Simulation summary

tetragonal Zr3RuPt2 (P4/mmm, tetragonal); hybrid DFT (HSE06); N(E) within ~0.4 eV of EF 0.510 states/eV per atom; maximum phonon frequency at Γ (simulation cell) 234.1 cm-1
Rh3Si (I4/mcm); DFT (PBEsol); ρ_calc 10.63 g/cm3; ⟨dNN⟩ 2.445 angstrom; unit-cell parameter a 5.144 angstrom; c lattice constant 7.953 angstrom; mean radius of the first coordination shell around the rhodium site 2.696 angstrom
trigonal ordered Hg0.5Cd0.5S0.5Te0.5 (P3m1, trigonal); DFT (PBEsol); lowest zone-centre optic mode frequency (negative when imaginary) 24.11 cm-1
tetragonal Ga2NAs (P-4m2, tetragonal); SevenNet-l3i5+D3(BJ) (machine-learned potential) (remark: doubtful: it relaxed to a cell whose proportions differ from the given one's by over 8%); lowest zone-centre optic mode frequency (negative when imaginary) 60.57 cm-1
Ni2AuIn3 (Cmmm); DFT (PBEsol) (remark: without LO-TO splitting); highest optical phonon frequency at Γ 231 cm-1
monoclinic Na4PdPtSe4 (Cm, monoclinic); r2SCAN+D3(BJ) (remark: doubtful: it includes the strain energy of another functional's geometry); formation energy -0.96 eV per atom
trigonal ordered CdSe0.625Te0.375 (P3m1, trigonal); PET-OMAD-S (machine-learned potential); direction-averaged lattice contribution to the thermal conductivity at room temperature 2.926 W m-1 K-1; κL (⊥ c, 300 K) 3.088 W m-1 K-1; c-axis lattice thermal conductivity at room temperature 2.603 W m-1 K-1; Tr(κL)/3 at room temperature with zero isotopic mass variance 2.960 W m-1 K-1
orthorhombic Hg3BeSeTe3 (Pmm2, orthorhombic); PET-MAD-S 1.6+D3(BJ) (machine-learned potential); Voigt–Reuss–Hill shear modulus 16.69 GPa; VRH Young's modulus 44.75 GPa; Poisson's ratio νH in the Hill approximation 0.340; speed of sound (longitudinal, polycrystalline) 3.042 km/s; transverse elastic wave velocity in the polycrystal 1.496 km/s; θD^el 161.2 K